crystal, symmetry, functional, remark, result, experimental value
La2 O6 W1, #19, DFT-r2SCAN, -, theoretical density 6.92 g/cm^3; formation energy with respect to competing phases -43 meV/atom; cohesive energy 6.93 eV per atom, -
K3Be4(P3O10)(PO4)2, P21212, r2SCAN+rVV10, -, wavenumber of the lowest optical phonon at the Γ point 23 cm⁻¹; highest optical phonon frequency for q → 0 including the nonanalytic term 1284 cm⁻¹, -
BaTiO3, Cmc21, DFT-HSE06, -, calculated minimum direct band gap 3.54 eV, "BaTiO3 (tetragonal, P4mm): smallest direct gap = 3.05 eV (single crystal, 298 K, from k^2 extrapolation, optical absorption edge)"
Al1 Ge3 Si6, #119, "r2SCAN, fully quasi-harmonic", -, fully quasi-harmonic mean linear thermal expansivity at T = 300 K computed with r2SCAN 3.4 ppm/K, -
Bi1 Ca1 Rb1, #129, r2SCAN+rVV10, -, volume per atom 42.0 Å³/atom, -
Pb₇O(BO₃)(CO₃)₃(OH)₃, #186, r2SCAN+rVV10, -, net spin moment 0.00 Bohr magnetons per atom, -
Cs1 S2 Sc1, #194, DFT-r2SCAN, -, electronic contribution to the dielectric constant 5.37, -
Tl4ICl3, Im-3m, "r2SCAN, of the electrons alone", -, birefringence 0.000; RI 2.364, -
S6 Ti2 Zr1, #12, r2SCAN+rVV10, without LO-TO splitting, highest Γ-point phonon frequency 374 cm⁻¹, -
As2 Mo1 Te2, #156, DFT-r2SCAN, -, volume per atom 27.6 Å³/atom, -
Nb3 O10 Pb2 Rb1, #7, DFT-r2SCAN, or more, electron effective mass in the heaviest direction 50 mₑ; hole effective mass in the heaviest direction 50 mₑ, -
Br1 Cl1 Cs1 F1, #99, DFT-HSE06, -, calculated VBM–CBM gap 3.63 eV, -